[r2SCAN meta-GGA] GaGeO3 (P-31m, trigonal), T = 300 K: lattice thermal conductivity along the a axis within a single 100 nm grain = 13 W/mK, b-axis κph within one 100 nm crystallite = 13 W/mK, κL ∥ c (within one 100 nm grain) = 5.3 W/mK